Calculated properties

monoclinic CdGeSn4S3Se3 (space group P2/m) by HSE06 (remark: doubtful: it includes the strain energy of another functional's geometry) -> energy of mixing from Cd2Sn4S3Se3 and Ge2Sn4S3Se3 in the P2/m structure 8.964 meV/atom